Formula, Method, Scandium 3d occupation number per atom, Mean energy of the filled scandium 3d states measured from the valence band edge [eV], Chromium 3d occupation number per atom, Mean energy of the filled chromium 3d states measured from the valence band edge [eV], Oxygen 2p occupation number per atom, Mean energy of the filled oxygen 2p states measured from the valence band edge [eV]
orthorhombic perovskite scandium chromite, r2SCAN+U, 1.2, -3.73, 4.1, -2.26, 5.0, -3.46